Relaxed structures from a DFT study of Cd on Al's site at the Sb core of the 90° Shockley partial in AlSb (F-43m)

They can include metastable forms and reference structures, such as a clean host or a free molecule. Learned potentials proposed many of the starting structures, and made any amorphous part.

The defect in the dipole's cell (Al287CdSb288, charge +1), relaxed in r2SCAN:
576
Lattice="21.3824 -21.4636 0.0156 23.9224 21.4636 -0.0279 0 0 17.4789" pbc="T T T"
Al 24.741 -17.425 0.014
Sb 17.063 -14.754 0.009
Sb 24.631 -14.751 0.009
Al 19.588 -13.855 0.012
Sb 11.959 -11.172 0.023
Sb 19.56 -11.172 0.009
Sb 27.092 -11.15 0.003
Al 22.086 -10.279 0.007
Sb 22.127 -7.599 0.008
Sb 29.63 -7.61 0.003
Al 9.378 -6.677 0.016
Al 17.094 -6.697 0.002
Al 24.652 -6.699 0.005
Al 32.143 -6.74 0.024
Sb 39.491 -4.156 -0.006
Sb 32.217 -4.066 0.023
Sb 9.285 -3.99 0.018
Sb 17.222 -4.017 -0.001
Sb 24.784 -4.019 0.002
Al 4.178 -3.123 0.011
Al 19.79 -3.131 0.003
Sb 20.151 -0.468 0
Al 1.239 0.46 0.012
Sb 23.028 3.124 -0.003
Sb 38.561 3.062 -0.005
Sb 15.627 3.262 -0.002
Al 25.569 4.038 -0.004
Al 41.081 4.024 -0.013
Al 18.128 4.082 0
Sb 18.202 6.734 0.008
Sb 25.69 6.714 0
Al 20.707 7.614 0.001
Al 28.229 7.599 0.004
Al 35.868 7.579 -0.001
Sb 13.216 10.255 -0.009
Sb 20.731 10.278 0.007
Sb 28.268 10.284 0.001
Al 15.722 11.123 0.029
Al 23.234 11.185 -0.004
Al 30.8 11.18 0.014
Sb 23.194 13.861 -0.007
Sb 30.775 13.869 -0.004
Al 18.194 14.657 -0.001
Al 25.703 14.758 -0.01
Sb 25.587 17.437 -0.02
Al 20.552 18.309 -0.014
Sb 3.802 -0.453 0.075
Al 8.653 0.463 0.078
Al 33.292 3.996 0.079
Sb 33.311 6.693 0.051
Sb 15.695 13.778 0.073
Al 34.744 -3.258 0.246
Al 15.104 0.673 0.287
Sb 35.286 -0.68 0.849
Al 12.719 0.672 1.438
Sb 13.319 -3.898 2.03
Sb 37.932 -0.69 1.96
Al 13.261 -6.61 2.123
Sb 31.353 -0.498 2.12
Al 26.474 0.463 2.098
Sb 11.934 3.175 2.069
Al 7.059 4.092 2.143
Al 9.472 7.639 2.128
Sb 18.481 -18.326 2.188
Al 20.991 -17.419 2.194
Sb 20.868 -14.746 2.193
Sb 28.361 -14.716 2.173
Al 15.745 -13.897 2.193
Al 23.379 -13.85 2.191
Sb 15.747 -11.19 2.188
Sb 23.343 -11.176 2.188
Sb 30.829 -11.176 2.172
Al 33.349 -10.354 2.186
Al 18.287 -10.285 2.196
Al 25.851 -10.272 2.19
Al 10.695 -10.238 2.211
Sb 33.342 -7.711 2.19
Sb 18.333 -7.594 2.201
Sb 25.884 -7.601 2.187
Sb 10.709 -7.523 2.199
Al 20.876 -6.707 2.194
Al 28.398 -6.717 2.182
Sb 5.494 -3.998 2.204
Sb 21.011 -4.025 2.199
Sb 28.499 -4.041 2.179
Al 38.276 -3.329 2.202
Al 31.013 -3.172 2.196
Al 8.02 -3.059 2.239
Al 15.958 -3.083 2.163
Al 23.557 -3.115 2.183
Sb 23.907 -0.448 2.163
Al 5.093 0.47 2.243
Al 19.018 0.46 2.207
Al 42.815 0.474 2.156
Sb 4.603 3.121 2.182
Sb 19.293 3.125 2.188
Sb 26.834 3.128 2.169
Al 37.169 3.875 2.183
Al 21.81 4.03 2.185
Al 29.418 3.995 2.173
Al 14.384 4.154 2.16
Sb 37.129 6.603 2.174
Sb 21.928 6.702 2.186
Sb 29.504 6.688 2.184
Sb 14.45 6.792 2.19
Al 16.967 7.607 2.194
Al 24.444 7.613 2.184
Al 32.052 7.586 2.239
Sb 16.976 10.261 2.21
Sb 24.486 10.292 2.184
Sb 32.086 10.29 2.206
Al 19.477 11.151 2.194
Al 27.007 11.191 2.184
Sb 19.44 13.815 2.197
Sb 26.982 13.874 2.178
Al 21.928 14.738 2.181
Al 29.505 14.781 2.183
Sb 21.811 17.411 2.17
Al 24.297 18.326 2.165
Sb 23.961 21.001 2.17
Al 35.845 -6.877 2.312
Sb 16.506 -0.452 2.262
Sb 34.519 3.035 2.307
Sb 35.812 -4.238 2.442
Sb 7.698 -0.384 2.406
Al 33.803 0.442 2.703
Sb 12.767 -0.408 3.978
Al 38.925 0.442 4.237
Al 30.097 0.458 4.246
Sb 14.507 -7.527 4.341
Al 12.145 -3.019 4.269
Sb 27.585 -0.454 4.327
Sb 41.516 -0.465 4.283
Sb 15.558 3.127 4.323
Al 41.099 4.024 4.34
Al 10.737 4.131 4.282
Sb 10.72 6.781 4.303
Al 20.558 18.33 4.35
Sb 22.251 -18.332 4.38
Al 24.746 -17.421 4.379
Sb 17.063 -14.76 4.374
Sb 24.625 -14.754 4.376
Al 19.59 -13.861 4.375
Al 27.122 -13.856 4.372
Sb 11.959 -11.192 4.386
Sb 19.564 -11.181 4.374
Sb 27.076 -11.193 4.372
Al 22.089 -10.287 4.373
Al 29.581 -10.321 4.361
Al 14.485 -10.241 4.364
Sb 29.578 -7.669 4.368
Sb 22.131 -7.609 4.372
Al 32.1 -6.889 4.374
Al 17.071 -6.667 4.382
Al 24.651 -6.703 4.37
Al 9.452 -6.561 4.389
Sb 32.092 -4.255 4.363
Sb 39.5 -4.119 4.415
Sb 17.167 -3.975 4.392
Sb 24.777 -4.028 4.365
Sb 9.478 -3.824 4.39
Al 4.153 -3.135 4.378
Al 19.758 -3.113 4.378
Al 27.302 -3.127 4.36
Sb 3.798 -0.462 4.378
Sb 20.13 -0.449 4.437
Al 1.264 0.469 4.359
Al 15.272 0.452 4.428
Al 22.697 0.458 4.375
Sb 23.038 3.122 4.366
Sb 30.664 3.093 4.388
Sb 38.56 3.103 4.353
Sb 8.241 3.255 4.355
Al 18.064 4.018 4.367
Al 25.58 4.034 4.355
Sb 33.318 6.643 4.439
Sb 18.172 6.687 4.378
Sb 25.702 6.715 4.363
Al 13.216 7.648 4.371
Al 20.682 7.582 4.371
Al 28.24 7.612 4.362
Al 35.87 7.555 4.368
Sb 13.21 10.292 4.376
Sb 20.718 10.251 4.373
Sb 28.291 10.305 4.364
Al 15.735 11.099 4.409
Al 23.221 11.169 4.369
Al 30.824 11.228 4.379
Sb 23.185 13.845 4.365
Sb 30.837 13.934 4.364
Al 18.196 14.68 4.392
Al 25.692 14.746 4.361
Sb 25.571 17.422 4.351
Al 33.294 3.933 4.498
Sb 15.723 13.741 4.457
Al 34.517 -3.306 4.604
Al 8.803 0.669 4.658
Sb 33.989 -0.689 5.178
Al 11.184 0.667 5.813
Sb 31.328 -0.674 6.315
Sb 11.916 3.172 6.449
Sb 15.768 -11.157 6.546
Sb 30.833 -11.176 6.546
Al 13.257 -6.612 6.545
Sb 13.312 -3.897 6.535
Al 30.957 -3.306 6.54
Sb 37.91 -0.517 6.473
Al 26.438 0.482 6.529
Al 42.785 0.461 6.467
Sb 26.813 3.142 6.549
Al 21.797 4.014 6.547
Al 29.38 4.03 6.546
Al 14.409 4.055 6.516
Sb 14.437 6.715 6.538
Al 9.48 7.633 6.504
Al 24.441 7.6 6.547
Al 27.004 11.176 6.548
Sb 26.974 13.858 6.542
Al 21.93 14.743 6.549
Al 29.495 14.761 6.541
Sb 21.815 17.421 6.537
Al 24.302 18.336 6.536
Sb 23.968 21.014 6.51
Sb 18.461 -18.335 6.559
Al 20.978 -17.43 6.564
Sb 20.856 -14.755 6.565
Sb 28.362 -14.711 6.571
Al 23.369 -13.862 6.564
Al 15.792 -13.848 6.56
Sb 23.33 -11.188 6.562
Al 18.305 -10.274 6.557
Al 25.839 -10.289 6.555
Al 33.344 -10.326 6.578
Al 10.696 -10.25 6.571
Sb 33.337 -7.678 6.586
Sb 18.347 -7.591 6.552
Sb 25.862 -7.622 6.558
Sb 10.709 -7.533 6.568
Al 35.846 -6.852 6.643
Al 28.376 -6.76 6.556
Al 20.887 -6.706 6.555
Sb 28.441 -4.097 6.556
Sb 5.473 -4.023 6.555
Sb 21.019 -4.029 6.55
Al 38.227 -3.198 6.567
Al 7.993 -3.085 6.557
Al 15.925 -3.054 6.6
Al 23.563 -3.121 6.551
Sb 23.91 -0.455 6.555
Al 4.92 0.476 6.587
Al 18.836 0.456 6.615
Sb 4.6 3.14 6.553
Sb 19.27 3.11 6.555
Al 37.28 4.006 6.577
Al 7.069 4.098 6.569
Sb 21.922 6.69 6.553
Sb 29.49 6.713 6.555
Sb 37.189 6.695 6.554
Al 16.948 7.579 6.566
Al 32.043 7.593 6.595
Sb 16.972 10.235 6.591
Sb 24.482 10.279 6.551
Sb 32.083 10.294 6.565
Al 19.476 11.13 6.56
Sb 19.45 13.792 6.561
Sb 35.811 -4.201 6.719
Sb 7.424 -0.452 6.661
Sb 34.739 3.084 6.694
Sb 16.222 -0.381 6.766
Al 35.478 0.497 7.032
Sb 11.149 -0.439 8.34
Al 11.813 -3.05 8.631
Al 39.15 0.435 8.614
Al 30.326 0.457 8.605
Al 10.746 4.114 8.643
Sb 22.247 -18.334 8.749
Sb 24.632 -14.751 8.748
Al 27.118 -13.811 8.743
Sb 19.56 -11.171 8.749
Sb 27.091 -11.151 8.742
Al 14.494 -10.27 8.737
Al 22.086 -10.28 8.747
Al 29.604 -10.279 8.731
Sb 14.538 -7.572 8.71
Sb 22.124 -7.6 8.747
Sb 29.626 -7.614 8.742
Al 17.093 -6.7 8.742
Al 24.649 -6.701 8.744
Sb 39.481 -4.134 8.727
Sb 17.22 -4.02 8.738
Sb 24.776 -4.022 8.742
Al 19.788 -3.133 8.742
Al 27.305 -3.115 8.735
Sb 20.148 -0.47 8.738
Sb 27.734 -0.452 8.654
Sb 41.665 -0.472 8.685
Al 1.251 0.463 8.749
Al 22.68 0.461 8.722
Sb 8.299 3.138 8.728
Sb 23.025 3.123 8.736
Sb 30.69 3.114 8.704
Sb 15.625 3.261 8.738
Al 25.565 4.038 8.733
Al 41.103 4.033 8.732
Al 18.128 4.08 8.741
Sb 25.688 6.714 8.738
Sb 10.712 6.763 8.685
Al 13.221 7.607 8.722
Al 20.708 7.61 8.74
Al 28.225 7.601 8.742
Al 35.869 7.567 8.742
Sb 13.216 10.254 8.73
Sb 20.733 10.273 8.746
Sb 28.267 10.285 8.738
Al 23.236 11.184 8.736
Al 30.798 11.184 8.747
Sb 23.197 13.859 8.733
Sb 30.774 13.871 8.733
Al 18.19 14.669 8.733
Al 25.706 14.758 8.729
Sb 25.593 17.436 8.719
Al 20.552 18.311 8.722
Al 24.743 -17.424 8.755
Sb 17.064 -14.749 8.751
Al 19.591 -13.852 8.752
Sb 11.957 -11.182 8.761
Al 9.379 -6.677 8.754
Al 32.139 -6.75 8.765
Sb 32.199 -4.075 8.765
Sb 9.286 -3.99 8.758
Al 4.182 -3.122 8.751
Sb 3.812 -0.451 8.813
Al 8.655 0.465 8.822
Sb 38.582 3.079 8.756
Al 33.305 3.942 8.828
Sb 18.202 6.732 8.751
Sb 33.321 6.651 8.771
Al 15.724 11.119 8.772
Sb 15.697 13.775 8.818
Al 34.725 -3.279 8.958
Al 15.105 0.672 9.025
Sb 35.254 -0.667 9.479
Al 12.719 0.672 10.182
Sb 37.899 -0.669 10.69
Sb 13.32 -3.899 10.769
Sb 31.318 -0.502 10.845
Al 26.458 0.466 10.844
Sb 11.934 3.175 10.81
Sb 18.483 -18.324 10.935
Al 20.993 -17.418 10.936
Sb 20.869 -14.746 10.933
Sb 28.361 -14.716 10.913
Al 15.746 -13.897 10.938
Al 23.379 -13.85 10.93
Sb 15.747 -11.19 10.929
Sb 23.342 -11.177 10.928
Sb 30.83 -11.176 10.912
Al 33.35 -10.355 10.925
Al 18.287 -10.286 10.936
Al 25.85 -10.274 10.93
Al 10.695 -10.238 10.947
Sb 33.341 -7.712 10.93
Sb 18.332 -7.595 10.941
Sb 25.881 -7.603 10.927
Sb 10.71 -7.523 10.937
Al 20.875 -6.707 10.934
Al 28.394 -6.72 10.923
Al 13.261 -6.61 10.861
Sb 5.495 -3.998 10.944
Sb 21.009 -4.026 10.939
Sb 28.492 -4.045 10.919
Al 38.26 -3.313 10.935
Al 31.005 -3.177 10.946
Al 15.959 -3.084 10.902
Al 23.554 -3.117 10.925
Sb 23.896 -0.449 10.903
Al 19.02 0.458 10.947
Al 42.819 0.476 10.882
Sb 4.603 3.122 10.923
Sb 19.293 3.123 10.928
Sb 26.83 3.13 10.906
Al 37.166 3.876 10.941
Al 21.81 4.028 10.925
Al 29.411 4 10.915
Al 7.059 4.092 10.884
Al 14.384 4.154 10.9
Sb 37.128 6.603 10.921
Sb 21.929 6.7 10.927
Sb 29.502 6.692 10.918
Sb 14.45 6.793 10.93
Al 9.472 7.639 10.868
Al 16.967 7.609 10.936
Al 24.444 7.612 10.925
Sb 24.487 10.291 10.924
Sb 32.086 10.289 10.93
Al 19.477 11.151 10.929
Al 27.008 11.191 10.923
Sb 19.44 13.815 10.926
Sb 26.983 13.874 10.918
Al 21.929 14.737 10.918
Al 29.506 14.781 10.922
Sb 21.812 17.411 10.905
Al 24.298 18.326 10.9
Sb 23.964 21.001 10.898
Al 35.837 -6.86 11.045
Al 8.021 -3.059 10.979
Sb 16.508 -0.452 11.001
Al 5.096 0.47 10.985
Al 32.053 7.585 10.954
Sb 16.975 10.262 10.954
Sb 7.7 -0.383 11.148
Sb 34.516 3.027 11.062
Sb 35.795 -4.215 11.172
Al 33.767 0.431 11.396
Sb 12.771 -0.409 12.719
Al 12.147 -3.019 13.008
Sb 41.524 -0.466 12.997
Al 38.931 0.436 13.005
Al 30.091 0.46 12.988
Al 10.737 4.131 13.023
Sb 10.72 6.782 13.043
Sb 22.249 -18.333 13.121
Al 24.744 -17.423 13.121
Sb 17.062 -14.761 13.116
Sb 24.623 -14.756 13.116
Al 19.589 -13.863 13.115
Al 27.12 -13.857 13.112
Sb 11.96 -11.182 13.125
Sb 19.564 -11.181 13.114
Sb 27.074 -11.195 13.112
Al 22.088 -10.287 13.113
Al 29.578 -10.325 13.101
Al 14.486 -10.235 13.104
Sb 29.573 -7.675 13.108
Sb 22.131 -7.609 13.112
Sb 14.509 -7.522 13.08
Al 32.094 -6.895 13.115
Al 17.072 -6.665 13.122
Al 24.651 -6.702 13.11
Al 9.453 -6.56 13.127
Sb 32.094 -4.267 13.103
Sb 39.5 -4.129 13.133
Sb 17.168 -3.973 13.132
Sb 24.778 -4.027 13.106
Sb 9.478 -3.823 13.13
Al 4.151 -3.136 13.118
Al 19.759 -3.113 13.119
Al 27.303 -3.125 13.103
Sb 3.793 -0.463 13.116
Sb 27.58 -0.452 13.064
Al 1.258 0.467 13.096
Al 22.699 0.458 13.121
Sb 15.559 3.126 13.063
Sb 23.039 3.123 13.106
Sb 30.658 3.099 13.121
Sb 38.545 3.098 13.112
Sb 8.241 3.255 13.095
Al 18.065 4.018 13.108
Al 25.581 4.034 13.096
Al 41.084 4.019 13.085
Sb 18.173 6.687 13.119
Sb 25.704 6.715 13.103
Al 13.217 7.65 13.111
Al 20.683 7.583 13.11
Al 28.242 7.613 13.102
Al 35.868 7.566 13.111
Sb 13.209 10.293 13.116
Sb 20.718 10.252 13.11
Sb 28.292 10.305 13.103
Al 15.73 11.115 13.147
Al 23.221 11.17 13.109
Al 30.827 11.224 13.112
Sb 23.184 13.845 13.104
Sb 30.838 13.931 13.1
Al 18.195 14.676 13.119
Al 25.691 14.746 13.1
Sb 25.569 17.422 13.09
Al 20.554 18.329 13.081
Sb 20.132 -0.449 13.18
Al 15.274 0.451 13.169
Al 33.274 3.984 13.229
Sb 33.306 6.681 13.158
Sb 15.713 13.76 13.195
Al 34.503 -3.273 13.333
Al 8.804 0.669 13.403
Sb 34.025 -0.669 13.848
Al 11.182 0.666 14.548
Sb 31.366 -0.677 15.017
Sb 37.974 -0.58 15.208
Al 42.773 0.453 15.206
Sb 11.916 3.171 15.189
Al 9.479 7.634 15.243
Sb 23.961 21.012 15.246
Sb 18.453 -18.341 15.299
Al 20.97 -17.434 15.304
Sb 20.854 -14.758 15.305
Sb 28.362 -14.71 15.311
Al 23.367 -13.864 15.303
Al 15.797 -13.833 15.3
Sb 23.33 -11.189 15.302
Sb 30.834 -11.174 15.286
Sb 15.774 -11.144 15.286
Al 18.31 -10.267 15.297
Al 25.838 -10.289 15.295
Al 33.344 -10.321 15.318
Al 10.696 -10.244 15.311
Sb 33.34 -7.674 15.326
Sb 18.35 -7.586 15.292
Sb 25.863 -7.622 15.298
Sb 10.709 -7.529 15.308
Al 28.377 -6.758 15.296
Al 20.89 -6.703 15.295
Al 13.258 -6.609 15.285
Sb 28.45 -4.096 15.295
Sb 5.471 -4.026 15.294
Sb 21.022 -4.026 15.291
Sb 13.313 -3.895 15.275
Al 30.967 -3.298 15.274
Al 38.26 -3.217 15.303
Al 7.99 -3.084 15.297
Al 15.926 -3.052 15.34
Al 23.567 -3.119 15.293
Sb 23.92 -0.454 15.299
Al 4.912 0.473 15.328
Al 26.452 0.479 15.278
Sb 4.599 3.138 15.293
Sb 19.272 3.11 15.295
Sb 26.815 3.141 15.29
Al 21.799 4.016 15.288
Al 29.382 4.029 15.286
Al 37.231 4.031 15.315
Al 7.068 4.098 15.309
Al 14.409 4.055 15.255
Sb 14.437 6.715 15.277
Sb 21.924 6.692 15.293
Sb 29.493 6.713 15.295
Sb 37.199 6.719 15.294
Al 16.946 7.584 15.303
Al 24.443 7.6 15.288
Al 32.042 7.605 15.334
Sb 16.969 10.241 15.326
Sb 24.483 10.279 15.29
Sb 32.082 10.303 15.305
Al 19.474 11.131 15.297
Al 27.005 11.175 15.288
Sb 19.446 13.792 15.295
Sb 26.973 13.858 15.282
Al 21.926 14.744 15.286
Al 29.495 14.757 15.28
Sb 21.809 17.421 15.273
Al 24.297 18.336 15.273
Al 35.841 -6.816 15.385
Sb 7.416 -0.453 15.4
Al 18.838 0.456 15.356
Sb 34.672 3.228 15.41
Sb 35.813 -4.166 15.457
Sb 16.224 -0.38 15.507
Cd 35.509 0.618 15.842
Sb 11.148 -0.438 17.076
Al 30.382 0.449 17.323
Al 39.156 0.412 17.333
Sb 14.539 -7.567 17.45
Al 11.811 -3.049 17.37
Sb 27.772 -0.45 17.395
Sb 41.676 -0.474 17.439
Sb 30.696 3.115 17.444
Al 10.746 4.114 17.381
Sb 10.712 6.763 17.425
Sb 22.245 -18.336 17.488
Al 27.118 -13.811 17.483
Al 14.496 -10.264 17.476
Al 29.605 -10.276 17.47
Al 27.314 -3.11 17.472
Al 22.685 0.461 17.464
Sb 8.299 3.137 17.466
Al 13.22 7.608 17.461
